At the HSE06 ΔSCF on r2SCAN+rVV10 geometries level, a C atom (bonded to 3 H and C; one of 3 alike) of intact adsorbed AlEt3 on amorphous SiO2 with 4.1 Si-CH3 per nm² (coverage 0.69 per nm²) (remark: its lab check passed, but had no case like this; one small patch, and a learned potential made the glass; at best metastable, as a reacted form is lower) shows a binding energy E$_b$ of the carbon 1s level with respect to the vacuum level of the surface without adsorbates (calibrated to one measured line) of 288.82 eV.
At the LAK on r2SCAN geometries level, a Zn atom (neighbours O at 1.92, 1.92, 1.99 and 2.08 Å; nearest metal Ga at 3.04 Å; 3.24 Å from the defect) at interstitial H (charge 0; as H on metal; nearest metals Zn at 1.6 Å, In at 2.1 Å, Zn at 3.2 Å, In at 3.5 Å and Ga at 3.6 Å) in amorphous InGaZnO$_4$ with a low mass density of 4.75 g cm⁻³ (remark: a learned potential made the glass; the structure isn't a minimum in HSE06; this form is never the stable one in HSE06) shows a l = 0 component of the spin population in the atom's PAW augmentation sphere of -0.002 electrons, a p-projected spin density integrated over the atomic PAW sphere of -0.003 electrons and a l = 2 spin population in the atom's PAW augmentation sphere of 0.013 electrons.
According to transition-state theory on optB88-vdW//r2SCAN+rVV10, tetrakis(dimethylamido)hafnium adsorbed on a full inhibitor layer of methanethiol (bound by MeSH + OH* → CH3S* + H2O; 3.3 per nm²) on amorphous HfO$_2$ surface bearing 6.7 OH groups per nm² (1.19 nm² cell, gas at 10 Pa) (remark: not checked against measurements; one patch of a glass that a learned potential made; with estimated vibrations) has a lg θ$_{eq}$ for molecular adsorption at 250 °C, with no reactions considered of -10.1.
At the r2SCAN+rVV10 level, the band of the Si-H stretch of SiH bonded to Ge and two Si (one mode per cell) at the reacting site after the step Si2H6(g) → Si2H5* + H* (at the two atoms of one dimer (bare Si and bare Ge)) on otherwise H-terminated Si(001)-2×1 (2.4 nm² cell) (remark: the product may have lower forms) shows an average interatomic distance in the bonds that stretch of 1.493 Å and a k$_∥$ (Cartesian, interatomic, along the bond) of 16.1 eV/Å².
At the r2SCAN with HSE06 band edges level, tantalum in an interstitial position ($\mathrm{Ta_{i}}$) in alpha-Si$_3$N$_4$ (in the growth that favours it most, with chemical potentials relative to the elements of -0.8 eV for Ta) (remark: a lower state may be missing; not checked against measurements) shows an energy of formation for net charge +2 with the electron chemical potential at the VBM of 0.57 eV, an energy of formation for net charge +1 with the electron chemical potential at the VBM of 3.35 eV, an energy of formation for net charge 0 with the electron chemical potential at the VBM of 8.25 eV, an energy of formation for net charge -1 with the electron chemical potential at the VBM of 12.78 eV, an energy of formation for net charge -2 with the electron chemical potential at the VBM of 17.93 eV and an energy of formation for net charge -3 with the electron chemical potential at the VBM of 23.58 eV.